First-principles data

PBEsol+D3(BJ) run on trigonal ordered HgS0.5Se0.5 (P3m1), under biaxial strain of -2.4% in the (0001) plane finished: atomic volume = 26.2 Å³ per atom
EAM (force field) run on FeCoPdNi (P4mm) finished: atomic volume = 12.2 Å³ per atom